GeC₃O₈ (C2, No. 5); PBEsol; calculated band-gap energy: 4.17 eV
HfZr₂S₃Se₃ (P3m1, No. 156), -4.5% axial strain in the [112̄0] direction; HSE06; calculated band-gap energy: 0.69 eV
WBiBr (P-6m2); PBE+D3(BJ); calculated band-gap energy: 0.00 eV
Cu₃PAs (P6̄m2, No. 187), under 8 GPa; SCAN; calculated band-gap energy: 0.00 eV
dolomite-type SrB₂SnO₆, (0001) plane strained biaxially by +3%; HSE06@PBE; calculated band-gap energy: 5.11 eV
WMo₃S₃Te₅ (Cm, No. 8); HSEsol; calculated band-gap energy: 0.89 eV
wurtzite BeO (P63mc), +0.5% biaxial strain in the (0001) plane; PBE; calculated band-gap energy: 7.53 eV [lab value: unstrained BeO (P63mc): band gap = 10.6 eV]
NbSi₅C₃Ge₃ (P3m1, No. 156); RPBE; calculated band-gap energy: 0.00 eV